First-principles data

We ran binary-encounter-Bethe (BEB) theory on Hartree-Fock orbitals with an ωB97M-V threshold on gaseous AlCpH2 (name: (cyclopentadienyl)dihydridoaluminium) (remark: this method missed its lab check) and found that its peak total electron-impact ionization cross section is 14.3 Å².
We ran binary-encounter-Bethe (BEB) theory on G0W0 levels//ωB97X-D3(BJ) on gaseous ReOF5 (name: pentafluorooxorhenium) (remark: not checked against measurements) and found that its peak total electron-impact ionization cross section is 11.2 Å² and its electron energy at the peak of the ionization cross section is 116 eV.
We ran binary-encounter-Bethe (BEB) theory on G0W0 levels//ωB97X-D3(BJ) on gaseous Cl2 (name: chlorine) (remark: this method missed its lab check) and found that its peak total electron-impact ionization cross section is 6.73 Å².
We ran binary-encounter-Bethe (BEB) theory on Hartree-Fock orbitals with an ωB97M-V threshold on gaseous SnMe(NMe2) (name: (dimethylamido)(methyl)tin) (remark: this method missed its lab check) and found that its peak total electron-impact ionization cross section is 15.2 Å².